Simulation summary

- Mg2Cd2Hg4Te3Se5 (I4mm): PET-OMat-S (machine-learned potential) (remark: doubtful: the cell and its end members may not have kept one structure) energy of mixing from MgCdHg2Te4 and MgCdHg2Se4 in the P4mm structure 36.25 meV/atom